First-principles data

- B2 AuMg in #221: r²SCAN formation energy per atom -0.6 eV per atom
- Sr4ZnS5 in #139: r²SCAN+D4 (remark: doubtful: it includes the strain energy of another functional's geometry) formation energy per atom -2.1 eV per atom
- SrMnRhP2 in #119: HSE formation energy per atom -0.6 eV per atom
- ScZr4TaSi4 in P4/m: MS1 formation energy per atom -0.8 eV per atom
- VPd in #51: GGA-PBEsol formation energy per atom -0.2 eV per atom
- HfAlC2 in #123: GGA-PBEsol formation energy per atom -0.1 eV per atom
- SrGe2Te3 in #164: r²SCAN formation energy per atom -0.6 eV per atom
- CoRhIn2O8 in P-1: GGA-PBEsol (remark: doubtful) formation energy per atom -1.0 eV per atom
- CdPb2SeTe2 in #119: GGA-PBEsol formation energy per atom -0.2 eV per atom
- CuAl4GaO8 in R3m: r²SCAN formation energy per atom -2.7 eV per atom
- Pt4Pd in #166: GGA-PBEsol formation energy per atom 0.0 eV per atom
- Ba4Zn3HgAs4 in #1: HSE formation energy per atom -0.9 eV per atom
- Nb2Mo2V3CrC4 in #107: r²SCAN formation energy per atom -0.3 eV per atom
- Li9NTe3 in Pm-3m: GGA-PBEsol formation energy per atom -0.8 eV per atom
- DyMn2Si2 in I4/mmm: MACE-MPA-0 (machine-learned potential) formation energy per atom -0.7 eV per atom
- CdNbPt2 in #123: SevenNet-0 (machine-learned potential) formation energy per atom -0.5 eV per atom
- Zr4NiRu in #97: GGA-PBEsol formation energy per atom -0.3 eV per atom
- dimagnesium titanate in #12: HSE formation energy per atom -2.9 eV per atom [experiment: Mg2TiO4 (Fd-3m): formation enthalpy -2163.3 kJ/mol (298 K)]
- Ta4Zr2C3 in P3m1: HSE (remark: doubtful: it includes the strain energy of another functional's geometry) formation energy per atom -0.7 eV per atom
- ScZrTi2As2 in #107: HSE formation energy per atom -1.1 eV per atom
- HfNb3C2P2 in #156: r²SCAN+SOC (remark: doubtful: it includes the strain energy of another functional's geometry) formation energy per atom -1.0 eV per atom
- Ga5Al3P5As3 in #156: PET-OMAD-S (machine-learned potential) formation energy per atom -0.4 eV per atom
- Na3LiBr4 in Pm-3m: r²SCAN formation energy per atom -1.9 eV per atom
- chalcopyrite zinc germanium diphosphide: PET-OMAD-S+D3(BJ) (machine-learned potential) formation energy per atom -0.2 eV per atom [experiment: formation enthalpy -96.7 kJ/mol]